DFT results

Within PET-OMat-S (machine-learned potential), a 2D slab of GaS (+1.2% in-plane biaxial strain) is found to have an energy relative to the unstrained cell of 2.428 meV/atom and a mean in-plane stress, positive in tension of 1.106 N/m.